formula & space group & method & theoretical E_g [eV] \\
\hline
Pb2AsTaS6 & No. 12 & PBE0 & 1.56 \\